| formula | case | functional | ionization potential [eV] |
|---|---|---|---|
| (110) tetragonal AgGaS2 surface | 8.2 Å thick | PW91 | 6.00 |